DFT results

Formula	Space group	Functional	Result
MgSeO3 (magnesium selenite)	Pnma	r2SCAN	√⟨u²⟩ per Cartesian component for Mg at 298 K 0.080 Å; √⟨u²⟩ per Cartesian component for Se at 298 K 0.067 Å; √⟨u²⟩ per Cartesian component for O at 298 K 0.081 Å
Ca3Al2As4	C2/c	r2SCAN	√⟨u²⟩ per Cartesian component for Ca at 298 K 0.113 Å; √⟨u²⟩ per Cartesian component for Al at 298 K 0.090 Å; √⟨u²⟩ per Cartesian component for As at 298 K 0.091 Å
orthorhombic osmium diboride	-	r2SCAN	√⟨u²⟩ per Cartesian component for Os at 298 K 0.047 Å; √⟨u²⟩ per Cartesian component for B at 298 K 0.060 Å
La3Pd4Zn4	Immm	r2SCAN	√⟨u²⟩ per Cartesian component for La at 298 K 0.111 Å; √⟨u²⟩ per Cartesian component for Pd at 298 K 0.116 Å; √⟨u²⟩ per Cartesian component for Zn at 298 K 0.123 Å